Calculations on europium monoxide (EuO) [Fm-3m] with r2SCAN+D3 yield a net magnetization of 3.48 μB/atom. Experiment gives it a saturation moment per atom of 3.47 μB (NaCl type).